r²SCAN predicts that Y₂ScPd₂ (P4/mbm) has a reflectance (450 nm) of 42 %, a reflectance (550 nm) of 55 %, a reflectance (633 nm) of 59 % and a reflectance (650 nm) of 60 %.